## SiH (space group P-3m1)
r2SCAN+rVV10 results
calculated energy gap: 2.23 eV

## manganese bismuth (MnBi), slab model of the (101̄0) surface, ~11 Å thick, outermost Bi replaced by As
GGA-PBE results
⟨dNN⟩: 2.743 Å
z_max − z_min of the atomic positions: 8.971 Å
substituent–host nearest-neighbor distance in the film: 2.622 Å

## zinc oxide (ZnO) (space group Imm2), ε_biaxial = -4.5%, strain plane (110)
GGA-PBEsol results
unit-cell parameter a: 3.078 Å
cell length b: 3.370 Å
c-axis length: 4.353 Å

## Al₂GaP₂As(010) slab (space group Imm2), film thickness 7.9 Å
RPBE+D3 results
calculated direct band gap: 1.797 eV